{"formula": "third transition state in the aqueous cleavage of the Si-Si bond of SiH(SiH3)2-SiH3 (a cluster model of silicon) by F⁻", "case": "1 further explicit water, etchant at 1 mol/L, associative path; at this point: Si-O forms and H transfer", "xc": "ωB97M-V/SMD//B3LYP-D4", "intrinsic atomic orbital charge on the central Si [e]": 0.74, "intrinsic atomic orbital charge on the leaving Si [e]": -0.07, "Si-O Wiberg bond order (forming bond)": 0.32}